## HfZrAs2S2 (space group Imm2)
PET-MAD-S 1.6 (machine-learned potential) results
remark: without LO-TO splitting
highest Γ-point phonon frequency: 315 cm^-1

## Na3Sr3AsSb2 (space group P-62m)
r2SCAN+D4+SOC results
hole effective mass mh* harmonically averaged over directions: 0.290 m0

## hexagonal molybdenum monophosphide, biaxial ε∥ = +2%, (11-20) plane
r2SCAN results
unit-cell parameter a: 3.274 Å
cell parameter along the c axis: 3.243 Å
mass per unit volume: 7.125 g/cm^3
average nearest-neighbor distance ⟨dNN⟩: 2.472 Å
minimum first-shell distance around P: 2.472 Å
first-shell P bond distance (max.): 2.491 Å
measured: unstrained MoP (WC type, P-6m2): a = 3.23, c = 3.2 Å; unstrained MoP (hexagonal, P-6m2): density = 7.34 g/cm³ (298 K)

## Ta3AlC2 MAX phase
r2SCAN results
calculated energy gap: 0.00 eV

## Pb2Fe2OS2F2 (space group I4/mmm), P = 2 GPa
r2SCAN+rVV10 results
maximum local spin moment: 3.525 μ_B

## ordered ZrSi0.25Ge1.75 (space group Cm)
PBEsol results
electronic density of states near the Fermi level (within about 0.4 eV): 0.311 states/eV per atom
arithmetic mean of the Voigt and Reuss shear moduli: 82.80 GPa
aggregate Young's modulus Y (VRH): 202.4 GPa
Γ-point frequency of the computational cell's topmost phonon branch: 280.6 cm^-1
ZrSi2–ZrGe2 mixing energy (Cmcm endmembers as reference): 6.288 meV atom⁻¹
Voigt-Reuss-Hill Poisson ratio ν_VRH: 0.222

## Cs2SrF4 (space group I4/mmm), +1% biaxial strain in the (001) plane
r2SCAN results
lattice strain Δd/d0 of the (001) planes: -0.572 %

## Sr3AsCl3 (space group Pm-3m)
PET-OMAD-S (machine-learned potential) results
E_f: -2.07 eV/atom

## HfRuI6 (space group P-31m), biaxial ε∥ = -0.75%, (0001) plane
HSE06+D3 results
calculated min. direct gap: 2.618 eV
energy relative to the unstrained structure: 0.281 meV atom⁻¹
average in-plane stress (tensile positive): -0.108 GPa

## Li3YSb2 (space group P-3m1)
mBEEF results
volume per atom: 20.9 Å^3/atom

## Hf2O (space group P-3m1), keeping the Ti2O lattice
HSE06 results
electronic density of states near the Fermi level (within about 0.2 eV): 0.147 states/eV per atom

## ordered Si0.75Ge0.25O2 (space group Pmmm)
vdW-DF-cx results
E_f: -2.65 eV/atom

## InGa5Bi6 (space group P3m1), -2% biaxial strain in the (0001) plane
PBEsol results
average in-plane stress (tensile positive): -1.652 GPa

## ordered Cd0.6Zn0.4Te (space group I-4m2)
HSE06 results
volume per atom: 32.7 Å^3/atom

## Rh8CuAu (space group P4/m)
HSE06 results
calculated energy gap: 0.00 eV

## Ca2Zn3 (space group Immm)
PBEsol results
vL (polycrystal): 4.356 km s⁻¹
S-wave velocity of the polycrystalline material: 2.480 km s⁻¹
Debye characteristic temperature from elastic data: 293.7 K

## MgCdZnO3 (space group R3m)
HSEsol results
elastic tensor component C13: 101.0 GPa
elastic tensor component C33: 206.0 GPa
elastic tensor component C44: 25.53 GPa
Voigt-Reuss-Hill Poisson ratio ν_VRH: 0.382
vL (polycrystal): 5.671 km s⁻¹
S-wave velocity of the polycrystalline material: 2.477 km s⁻¹

## BaSrAuAs (space group F-43m)
PET-MAD-S 1.6 (machine-learned potential) results
volume per atom: 29.7 Å^3/atom

## Ba2ZnAl (space group P4/mmm)
mBEEF results
volume per atom: 36.2 Å^3/atom

## InSnSb (space group P3m1)
SevenNet-0 (machine-learned potential) results
remark: without LO-TO splitting
highest Γ-point phonon frequency: 103 cm^-1

## MgGa2SnAs4 (space group I-42m)
optB86b-vdW results
remark: doubtful: the gap is so narrow that the bands may be inverted
conduction-band effective mass: 0.02 m0

## MgLa2Y (space group P4mm), biaxial ε∥ = +1.6%, (001) plane
r2SCAN results
lowest optical phonon frequency at Γ (imaginary shown as negative): 60.98 cm^-1

## NbPt2 (space group Immm), biaxially strained by +1.6% in the (001) plane, cell otherwise fixed
PBEsol results
remark: without LO-TO splitting
highest Γ-point phonon frequency: 180 cm^-1

## Re3Si4 (space group I4/mmm)
r2SCAN-L results
electronic density of states near the Fermi level (within about 0.2 eV): 0.405 states/eV per atom

## Ir2ZnGe (space group Fm-3m)
HSEsol results
electronic density of states near the Fermi level (within about 0.2 eV): 0.181 states/eV per atom
mean Fermi speed: 5.368 10⁵ m/s

## tin monocarbide (space group P4_2/mnm), under uniaxial strain of +1% in the [001] direction
r2SCAN results
energy relative to the unstrained structure: 1.312 meV atom⁻¹
uniaxial stress σ (positive in tension): 2.485 GPa

## HfRuSn (space group F-43m)
LDA results
calculated energy gap: 0.00 eV

## BeZn4S5 (space group I-4m2)
SOGGA results
E_f: -0.81 eV/atom

## MoTi8 (space group I4/mmm)
PET-OMat-S (machine-learned potential) results
volume per atom: 17.1 Å^3/atom

## ZrTa2C2 (space group Immm)
PET-OMAD-S (machine-learned potential) results
lowest optical phonon frequency at Γ (imaginary shown as negative): 164.9 cm^-1

## SrAu2Sn2 (space group I4/mmm), keeping the SrAu2Al2 lattice
PBEsol results
remark: doubtful
ωp ∥ c: 5.200 eV

## AgCuGa2O4 (space group P-6m2), biaxial ε∥ = -2.4%, (0001) plane
PBEsol results
lowest optical phonon frequency at Γ (imaginary shown as negative): 44.88 cm^-1